Calculated properties

We ran TM on FePt4Ni3 (P4mm) and found that its density of states within about 0.4 eV of the Fermi energy is 1.089 states/eV per atom, its spin polarisation in the vicinity of the Fermi level is -40.74 % and its maximum spin magnetic moment on a single atom is 3.114 μB.

We ran DFT (r2SCAN) on Au substituting for Co in CsCl-type CoSi (Pm-3m) (6.25% Au) and found that its density of states within about 0.4 eV of the Fermi energy is 0.480 states/eV per atom, its spin polarisation in the vicinity of the Fermi level is -57.15 %, its total magnetization of the cell is 12.77 μB and its maximum spin magnetic moment on a single atom is 0.998 μB.

We ran DFT-PBEsol on Pb on the Ga site in Al2GaCo3 (P4/mmm, tetragonal) (1/4 substitution) and found that its density of states within about 0.4 eV of the Fermi energy is 0.584 states/eV per atom, its spin polarisation in the vicinity of the Fermi level is 11.36 %, its total magnetization of the cell is 1.823 μB and its maximum spin magnetic moment on a single atom is 0.250 μB.

We ran DFT (r2SCAN) on Ga on the Al site in AlTa (I41/amd, tetragonal) (1/18 substitution) and found that its density of states within about 0.4 eV of the Fermi energy is 0.534 states/eV per atom.

When In on the Pd site in SnPdAg2 (P-6m2, hexagonal) (1/9 substitution) is calculated with r²SCAN+SOC (remark: doubtful), the density of states within about 0.4 eV of the Fermi energy is 0.431 states/eV per atom.

When Sc4GeSe3 (I4/mmm, tetragonal) is calculated with HISS, the density of states within about 0.4 eV of the Fermi energy is 0.316 states/eV per atom.

When the neutral Zr vacancy in ordered Hf0.75Zr0.25C (P4/mmm, tetragonal) (simulation box of 32 atoms) is calculated with BEEF-vdW, the density of states within about 0.4 eV of the Fermi energy is 0.247 states/eV per atom.

When vanadium on the Nb site (next to 7 Mo and 1 Nb) in Mo7Nb9 (Pm-3m, cubic) (1/18 substitution) is calculated with HISS, the density of states within about 0.4 eV of the Fermi energy is 0.662 states/eV per atom.

When Cr3B2 (P4/mbm) is calculated with DFT (r2SCAN), the density of states within about 0.4 eV of the Fermi energy is 0.727 states/eV per atom.

We ran DFT (r2SCAN) on Si on the C site (5-fold site) in Hf2Al2Ti2C5 (R-3m, rhombohedral) (1/15 substitution) (remark: doubtful: the cells may differ in a second way, such as a distortion that only some of them made, so their differences needn't come from the stated change) and found that its density of states within about 0.4 eV of the Fermi energy is 0.275 states/eV per atom.

When Hg substituting for Au (site 3 of 4) in Pd3Au8 (C2/m) (1 in 24) is calculated with vdW-DF2, the density of states within about 0.4 eV of the Fermi energy is 0.301 states/eV per atom.

We ran DFT (r2SCAN) on In substituting for Rh in Ti2Rh (I4/mmm) (11.1% In) and found that its density of states within about 0.4 eV of the Fermi energy is 0.603 states/eV per atom.

We ran DFT-PBEsol on a neutral Mg vacancy (site 1 of 2) in Mg5Pd4In4 (P-1) (26-atom cell) (remark: doubtful) and found that its density of states within about 0.4 eV of the Fermi energy is 0.310 states/eV per atom.

We ran DFT-PBEsol on hcp aluminum (P63/mmc, hexagonal) and found that its density of states within about 0.4 eV of the Fermi energy is 0.444 states/eV per atom.

When Co on the Ru site (site 4 of 5) in IrRu4 (P-6m2, hexagonal) (Co doping level: 12.5%) is calculated with DFT (r2SCAN), the density of states within about 0.4 eV of the Fermi energy is 0.860 states/eV per atom, the spin polarisation in the vicinity of the Fermi level is -1.88 %, the total magnetization of the cell is 1.659 μB and the maximum spin magnetic moment on a single atom is 1.759 μB.

When a neutral Fe antisite on the Pd site (next to 12 Pd) in Pd7Fe (Fm-3m, cubic) (simulation box of 32 atoms) is calculated with hybrid DFT (HSE06), the density of states within about 0.4 eV of the Fermi energy is 0.447 states/eV per atom, the spin polarisation in the vicinity of the Fermi level is -56.06 %, the total magnetization of the cell is 27.02 μB and the maximum spin magnetic moment on a single atom is 3.838 μB.